Simulation summary

The (001) surface of Ba3Ce2(CO3)5F2 (C2/m) (ending in 2 O over BaC, from the bulk band edges) was studied in r2SCAN+U, where its electron affinity χ equals 1.56 eV.
orthorhombic BiSbSe3 (Pnma) was studied in r2SCAN+rVV10 with HSE06 band edges, where its p-type doping limit above the VBM equals 0.20 eV and its n-type Fermi-level limit below the conduction band edge equals 0.09 eV.
The (110) face of CaAlO(BO3) (Ccc2) (terminated by Ca over O and B, from the bulk band edges) was studied in r2SCAN meta-GGA, where its VBM depth below vacuum equals 5.87 eV.
Within r2SCAN meta-GGA, an isolated Cu impurity in Zr3Te (I-4) (remark: it replaces Te; with a chemical potential of -2.31 eV for the replaced atom) is found to have an enthalpy of dissolution of the solute from its elemental form of -0.29 eV.
A randomly substituted solid solution of PdxRh1−xTe (x = 0.5) (P63/mmc) was studied in r2SCAN meta-GGA, where its formation enthalpy equals -0.35 eV atom⁻¹.
Within r2SCAN with HSE06 band edges, a missing Zn atom in CdZn2S3 (Cc) (lattice site 4a (0.0 0.25 0.5), growth environment most favourable for its incorporation) is found to have an E_form at the VBM (q = -2) of 4.45 eV.
Within r2SCAN with HSE06 band edges, N incorporated on the O sublattice in Ba2CaWO6 (I4/m) (site multiplicity 4, Wyckoff letter e, coordinates 0 0 0.27) (remark: further charges may be stable) is found to have an emission FWHM at 300 K for electron capture in charge state 0 of 0.74 eV.
the Ta14AuS2(01-12) surface (R-3) (terminated by Ta over Ta and S) was studied in r2SCAN meta-GGA, where its work function Φ equals 3.88 eV.
Within r2SCAN with HSE06 band edges, a missing N atom in w-BN (P63mc) (remark: further charges may be stable) is found to have a zero-phonon line (ZPL) for hole capture at q = -3 of 4.01 eV, a structural relaxation energy after a defect of charge -3 captures a hole of 0.62 eV, an emission maximum assuming radiative hole capture by a center of charge -3 of 3.39 eV and a 300 K emission peak width (FWHM) for capture of a VBM hole by the -3 charge state of 0.61 eV.
the Pd5ZnP(101) surface (P4/mmm) (terminated by half a plane of Pd over Pd and Pd) was studied in r2SCAN meta-GGA, where its work function Φ equals 4.53 eV.
Sc2VO5 (P1) was studied in r2SCAN+U, where its formation enthalpy equals -3.40 eV atom⁻¹.
O on I's site in Ra2B5O9I (Pnn2) (site 2a at 0 0 0.64) was studied in r2SCAN with HSE06 band edges, where its unpaired-electron count n_unp at a net charge of 0 equals 1 and its unpaired-electron count n_unp at a net charge of -1 equals 0.00.
Within r2SCAN with HSE06 band edges, a native As interstitial in BiAsO4 (P21/c) is found to have a zero-phonon line (ZPL) for hole capture at q = 0 of 3.01 eV, a structural relaxation energy after a defect of charge 0 captures a hole of 1.34 eV, a mean phonon energy ħω for hole capture at q = 0 of 41 meV, a classical NMP hole-capture barrier (initial charge state 0) of 0.52 eV, an emission maximum assuming radiative hole capture by a center of charge 0 of 1.67 eV and a 300 K emission peak width (FWHM) for capture of a VBM hole by the 0 charge state of 0.68 eV.
Within r2SCAN with HSE06 band edges, a Si-on-Mg antisite in MgSiAsP (Cc) is found to have an unpaired-electron count n_unp at a net charge of +2 of 0.00, an unpaired-electron count n_unp at a net charge of +1 of 1 and an unpaired-electron count n_unp at a net charge of 0 of 0.00.
A Mg-on-Bi antisite in Bi6MgO8(SO4)2 (C2) (4c lattice site at (0.02, 0, 0.69) in reduced coordinates) was studied in r2SCAN with HSE06 band edges (remark: further charges may be stable), where its unpaired-electron count n_unp at a net charge of 0 equals 1 and its unpaired-electron count n_unp at a net charge of -1 equals 0.00.
Within r2SCAN meta-GGA, the Fe3S(100) surface (I-4) (terminated by Fe over S, Fe, Fe and Fe) is found to have an E_surf of 0.94 J/m2.